DFT results

Q: What does SevenNet-l3i5 (machine-learned potential) give for the (010) surface of HfNb2TiC4 (C2/m) (7.9 Å film)?
A: The surface energy is 2.88 J/m2.